Simulation summary

HgCdSSe (R3m) was studied in N12-SX, where its calculated smallest direct gap equals 0.741 eV and its hole mass (harmonic mean over directions) equals 0.187 m_e.
Within HSE06, Sn₃Pb₅Se₈ (R3̄m, No. 166) is found to have a calculated smallest direct gap of 0.223 eV.